Calculated properties

m-hafnium(IV) oxide, Lu$_\text{Hf}$–Cu$_\text{i}$ pair, charge +1, spin 1/2, about C1 symmetry, nucleus: Cu with 4 O at 1.90 to 1.92 Å and 2 Hf at 2.55 Å, part of the defect and with the most spin by HSE06 hybrid DFT (remark: transition-metal guests' couplings missed their lab check; the orbital term is left out, and may be large) => dipolar ⁶³Cu hyperfine coupling A$_{dip}$ (A∥ = A$_{iso}$ + 2A_dip) -256 MHz
zinc-blende gallium monophosphide in F$\bar{4}$3m, #216, Cu$_\text{Ga}$ defect, charge 0, spin 1, about C3v symmetry, nucleus: Cu with 4 P at 2.27 to 2.32 Å, part of the defect and with the most spin by PBEsol on HSE06 geometries (remark: transition-metal guests' couplings missed their lab check; sensitive to the k-mesh; rough, as it's sensitive to the k-mesh; the orbital term is left out, and may be large) => dipolar ⁶³Cu hyperfine coupling A$_{dip}$ (A∥ = A$_{iso}$ + 2A_dip) -23.8 MHz